DFT results

1. Ta4Cr7Mo (Cmm2), near configuration: r²SCAN minimum Mo–Mo separation 2.566 angstrom
2. MoGe5N8 (Pmma), close pair: r²SCAN minimum Mo–Mo separation 2.875 angstrom
3. Ta9MoNb2C6 (Cm), near configuration: r²SCAN minimum Mo–Mo separation 3.067 angstrom
4. W9Mo2Si16 (P1), near configuration: r²SCAN minimum Mo–Mo separation 2.393 angstrom